First-principles data

Compound; Space group; Case; Method; Remark; Result
trigonal ReW3Se7Te; P3m1, No. 156; -; rVV10; without LO-TO splitting; highest zone-center phonon 288 cm-1
monoclinic Pb2Sn2MgCdS6; C2, No. 5; -; optB88-vdW; -; theoretical smallest direct gap 0.648 eV
fcc titanium; -; -; MS2; -; "density of states within about 0.2 eV of the Fermi level 1.571 states/eV per atom; mean Fermi velocity 3.455 10⁵ m/s"
Pt5CuP; P4/mmm; +2.4% uniaxial strain along [100], other dimensions held; WC; -; density of states within about 0.2 eV of the Fermi level 0.825 states/eV per atom